DFT results

We ran r2SCAN+D3(BJ)-ATM on La<sub>2</sub>Zr<sub>2</sub>O<sub>5</sub>Te<sub>2</sub>(101) (space group I4/mmm) (8.1 Å slab) and found that its theoretical minimum direct band gap is 1.659 eV.